When Y$_{6}$Rh$_{2}$AsTe$_{3}$ [C2/m] is calculated with r2SCAN+rVV10, the unscreened free-electron (Drude) plasma energy is 2.37 eV, the lowest of the three principal unscreened plasma energies is 2.24 eV, the lowest bulk plasmon energy is 1.31 eV, the width of the transparency window above the plasmon is 0.00 eV, the percentage of solar radiation absorbed by an opaque slab is 60 % and the VLT (10 nm film) is 35 %.
We ran r²SCAN on VCr [Pm-3m] and found that its unscreened free-electron (Drude) plasma energy is 6.48 eV, its lowest bulk plasmon energy is 10.43 eV, its percentage of solar radiation absorbed by an opaque slab is 43 %, its VLT (10 nm film) is 13 % and its average interband ε₂ between 800 and 2500 nm is 8.7.